First-principles data

orthorhombic YSn3 (space group Cmcm), at 2 GPa by GGA-PBEsol → D(E) averaged from about 0.2 eV below to about 0.2 eV above EF 0.376 states/eV per atom, G_VRH 39.15 GPa, Hill-averaged Young's modulus 99.75 GPa, Poisson's ratio from the Hill-averaged bulk and shear moduli 0.274, polycrystalline longitudinal sound velocity 4.128 km s⁻¹, aggregate shear-wave velocity VS 2.304 km s⁻¹
Ti5Co6Ni (space group Immm), +1.5% shear strain between [010] and [100] by EAM (force field) (remark: doubtful: it relaxed to a cell whose proportions differ from the given one's by over 8%) → energy relative to the unstrained structure 0.925 meV/atom, shear stress τ 1.449 GPa
UPt4Sn (space group F-43m) by optB88-vdW → average volume per atom 18.8 Å3/atom
tetragonal CdMgTiSe4 (space group I-4) by MACE-MPA-0 (machine-learned potential) → compression modulus 20 GPa
Pd3Al (space group I4/mmm) by r²SCAN+rVV10 → D(E) averaged from about 0.2 eV below to about 0.2 eV above EF 0.432 states/eV per atom, ⟨vF⟩ 5.775 10⁵ m/s
monoclinic C5H11NO5 (space group Cc) by HSE06+D3 → cell length a 9.216 Å, lattice constant c 7.810 Å, density ρ 1.546 g cm⁻³, mean NN distance 1.096 Å, lattice parameter β (conventional cell) 111.8 °, min. H–1NN distance 0.981 Å
trigonal Al6Se5S (space group P3m1), at 1 GPa by PBEsol+D3(BJ) → me* 0.44 mₑ
hexagonal CsTaI3 (space group P63/mmc) by r²SCAN → average volume per atom 39.0 Å3/atom
trigonal H8TiAs2F6 (space group P-3m1) by rev-vdW-DF2 → E_form -1.30 eV atom⁻¹
trigonal Ga5Al3Te3Se5 (space group P3m1), +2.4% shear strain between [11-20] and [1-100] by HSE06+D3(BJ) → computed energy gap 1.05 eV
tetragonal MgHg2ZnTe4 (space group P-4m2), -0.5% uniaxial strain along [001] by GGA-PBEsol → orientationally averaged effective hole mass (harmonic average) 0.089 mₑ, energy relative to the unstrained structure 0.064 meV/atom, axial stress under uniaxial loading (tensile positive) -0.126 GPa
orthorhombic VRuCoPd (space group Pmmm) by PET-OMat-S (machine-learned potential) → G_VRH 128.3 GPa, Hill-averaged Young's modulus 320.0 GPa, Poisson's ratio from the Hill-averaged bulk and shear moduli 0.247, polycrystalline longitudinal sound velocity 6.162 km s⁻¹, aggregate shear-wave velocity VS 3.569 km s⁻¹, Debye temperature (elastic) 500.5 K
VReSe4 (space group Cm) by LDA → computed energy gap 0.00 eV
trigonal ScInS2 (space group P-3m1) by SCAN → E_form -1.48 eV atom⁻¹
Fe7Re6 (space group R-3m) by HSE06 (remark: doubtful) → average volume per atom 13.2 Å3/atom
monoclinic C6Cl2N2S4 (space group P21/c), at 4 GPa by LDA → me* 1.02 mₑ